Computed values

| crystal | symmetry | theory | incompressibility [GPa] |
|---|---|---|---|
| NbTa2AsP2 | Amm2 | GGA-PBEsol | 201 |